- amorphous InGaZnO4 of low density (5.53 g/cm³), Ga atom (neighbours O at 1.82, 1.84, 1.85 and 1.99 Å; nearest metal Zn at 3.13 Å; 2.27 Å from the defect) at an O vacancy (charge +2; the missing O was bonded to 1 Ga and 2 Zn; nearest metals Zn at 2.2 Å, Ga at 2.3 Å, Zn at 2.5 Å, Zn at 3.1 Å and Ga at 3.7 Å): LAK ΔSCF on r2SCAN geometries (remark: not checked against measurements; a learned potential made the glass; without the cell's charged background, about 0.2 eV higher per unit of positive charge) core-level Ga 2p binding-energy shift (relative to its element's mean in the defect-free film) 0.05 eV